Computed values

According to r²SCAN+rVV10, an antipolar Pbca ZrO2 (001) slab in vacuum (6 cation layers) (indexed on a 10.1 × 5.3 × 5.1 Å cell, bare, doped with 1 Si for Zr per 53 Å² cell, dopants in the second cation layer) (remark: this method missed its lab check) has a segregation energy from the film's middle (negative if favorable) of -1.350 eV per Si. According to PBEsol on r²SCAN+rVV10 geometries, a vacuum-separated Hf0.5Zr0.5O2 (-111) slab containing 6 cation layers and constructed from the monoclinic structure (space group P21/c) (Hf and Zr in alternate planes, with 2 H2O taken up on each face, doped with 1 Si for Hf per 44 Å² cell, dopants in the second cation layer at the face with the higher vacuum level before doping) (remark: the same calculation in r2SCAN+rVV10 missed its lab check) has a segregation energy from the film's middle (negative if favorable) of -0.352 eV per Si.